Calculated properties

r²SCAN run on TiNbRu2 (P4/mmm) finished: reflectivity (450 nm) = 62 %, reflectivity (550 nm) = 58 %, reflectivity (633 nm) = 56 %, reflectivity (650 nm) = 56 %